Computed values

Compound  Space group  Functional  Result
ScPtZnAl  F-43m  r²SCAN  modulus of rigidity 38.5 GPa; elastic modulus (E) 105 GPa; Poisson's ratio (μ) 0.37; D_calc 8.68 g cm⁻³; bulk modulus B 134 GPa; elastic anisotropy index Aᵁ 2.7
Hf₅MnZn₄  P4/mmm, no. 123  r²SCAN  C_abs/V of a small sphere in water (400–700 nm) 12 μm²/μm³; C_abs/V of a small sphere in water (700–1350 nm) 3.9 μm²/μm³
Ca2Ni4SnSb3  P-4m2  r²SCAN  hyperbolic bandwidth 0.00 eV; average interband ε₂ between 800 and 2500 nm 24
Sc₂Mn₄Al₃C₃  C2/c, no. 15  r²SCAN  elastic constant C46 1.7 GPa
Ti₅Ta₂Mo₅  C2/m, no. 12  r²SCAN  plasma energy 3.96 eV; r.m.s. Fermi speed 2.78 ×10⁵ m/s; λ × ρ0 9.65 ×10⁻¹⁶ Ω m²; smallest principal plasma frequency 2.94 eV; plasma frequency along the direction where it is highest 5.13 eV; electrical resistivity times electron mean free path (ρ·λ) for transport along the best axis 5.91 ×10⁻¹⁶ Ω m²
SbICl₄  P1, no. 1  r2SCAN+rVV10  cell volume per atom 34 Å3/atom
PuCu₂Si₂  I4/mmm, no. 139  r²SCAN  bulk modulus B 120 GPa
Sr4N2S  Cmcm  r²SCAN  elastic constant C11 115 GPa; elastic constant C12 27.3 GPa; elastic constant C13 30.4 GPa; elastic constant C22 101 GPa; elastic constant C23 43.0 GPa; elastic constant C33 90.5 GPa
Y₃ScCSb₂  Immm, no. 71  r²SCAN  magnetic moment per atom 0.2 μB per atom
Ir3Ga5  P-4n2  r²SCAN  occupation n_5d per Ir atom 8.0; centroid of the occupied Ir 5d PDOS (EF = 0) -3.41 eV; occupation n_4s per Ga atom 1.1; centroid of the occupied Ga 4s PDOS (EF = 0) -7.15 eV; occupation n_4p per Ga atom 2.0; centroid of the occupied Ga 4p PDOS (EF = 0) -4.67 eV
TiNi₅Al₂  I4/mmm, no. 139  r²SCAN  density of electronic states at εF 0.34 per eV per atom
CaCu₄Sb₂  R3̄m, no. 166  r²SCAN  λ_dip (reflectance) 470 nm; R_min at the reflectivity dip 45 %